At the DFT-r2SCAN level, the Mössbauer hyperfine parameters of 197Au in CaYAuIn [No. 99] shows a Mössbauer quadrupole splitting of gold of 0.41 mm/s, an Au-site Vzz of 3.85 ×10²¹ V/m² and an EFG asymmetry (Au) of 0.00.
According to DFT-r2SCAN, the Mössbauer hyperfine parameters of 197Au in ordered Ba2.5Sr1.5Au [No. 72] has a Mössbauer quadrupole splitting of gold of 0.09 mm/s, an Au-site Vzz of 0.79 ×10²¹ V/m² and an EFG asymmetry (Au) of 0.57.
At the r2SCAN+rVV10 level, the 193Ir Mössbauer spectrum of NiIr2Se5 [Cmcm] shows a Mössbauer quadrupole splitting of iridium of 1.62 mm/s, an Ir-site Vzz of 10.5 ×10²¹ V/m² and an EFG asymmetry (Ir) of 0.01.
At the DFT-r2SCAN level, the Mössbauer hyperfine parameters of 197Au in Mn2FeAuN [No. 123] shows a Mössbauer quadrupole splitting of gold of -0.17 mm/s, an Au-site Vzz of -1.58 ×10²¹ V/m² and an EFG asymmetry (Au) of 0.00.
According to DFT-r2SCAN, the 197Au Mössbauer spectrum of Ca5Au2Zn [I4/mcm] has a Mössbauer quadrupole splitting of gold of -1.12 mm/s, an Au-site Vzz of -10.4 ×10²¹ V/m² and an EFG asymmetry (Au) of 0.20.
According to r2SCAN+rVV10, the Mössbauer hyperfine parameters of 197Au in Sr2AuBi2 [No. 12] has a Mössbauer quadrupole splitting of gold of 2.71 mm/s, an Au-site Vzz of 25.2 ×10²¹ V/m² and an EFG asymmetry (Au) of 0.28.
According to DFT-r2SCAN, the 197Au Mössbauer spectrum of La8AuGa2 [C2/m] has a Mössbauer quadrupole splitting of gold of 0.74 mm/s, an Au-site Vzz of 6.15 ×10²¹ V/m² and an EFG asymmetry (Au) of 0.93.
According to DFT-r2SCAN, the Mössbauer hyperfine parameters of 193Ir in IrPd4Zn5 [No. 123] has a Mössbauer quadrupole splitting of iridium of 0.64 mm/s, an Ir-site Vzz of 4.18 ×10²¹ V/m² and an EFG asymmetry (Ir) of 0.00.
According to DFT-r2SCAN, the Mössbauer hyperfine parameters of 197Au in Zr2AuAl [No. 47] has a Mössbauer quadrupole splitting of gold of -2.30 mm/s, an Au-site Vzz of -19.0 ×10²¹ V/m² and an EFG asymmetry (Au) of 0.95.
At the DFT-r2SCAN level, the Mössbauer hyperfine parameters of 197Au in Sc3Au2Zn [No. 123] shows a Mössbauer quadrupole splitting of gold of -0.48 mm/s, an Au-site Vzz of -4.56 ×10²¹ V/m² and an EFG asymmetry (Au) of 0.00.
At the r2SCAN+rVV10 level, the Mössbauer hyperfine parameters of 197Au in Sr2Au2Bi3 [No. 12] shows a Mössbauer quadrupole splitting of gold of 0.55 mm/s, an Au-site Vzz of 4.79 ×10²¹ V/m² and an EFG asymmetry (Au) of 0.71.
According to DFT-r2SCAN, the Mössbauer hyperfine parameters of 197Au in AuZn8Ga2 [No. 12] has a Mössbauer quadrupole splitting of gold of 1.07 mm/s, an Au-site Vzz of 9.90 ×10²¹ V/m² and an EFG asymmetry (Au) of 0.34.
At the DFT-r2SCAN level, the 197Au Mössbauer spectrum of Ag5AuF4 [Cm] shows a Mössbauer quadrupole splitting of gold of 2.09 mm/s, an Au-site Vzz of 19.2 ×10²¹ V/m² and an EFG asymmetry (Au) of 0.37.
At the DFT-r2SCAN level, the Mössbauer hyperfine parameters of 197Au in RhAu4 [No. 87] shows a Mössbauer quadrupole splitting of gold of 0.23 mm/s, an Au-site Vzz of 1.95 ×10²¹ V/m² and an EFG asymmetry (Au) of 0.93.
At the DFT-r2SCAN level, the 193Ir Mössbauer spectrum of Ba2RhIrZn6 [R-3m] shows a Mössbauer quadrupole splitting of iridium of 1.54 mm/s, an Ir-site Vzz of 9.99 ×10²¹ V/m² and an EFG asymmetry (Ir) of 0.00.
At the DFT-r2SCAN level, the 197Au Mössbauer spectrum of TiAuGa [P63/mmc] shows a Mössbauer quadrupole splitting of gold of 1.84 mm/s, an Au-site Vzz of 17.3 ×10²¹ V/m² and an EFG asymmetry (Au) of 0.00.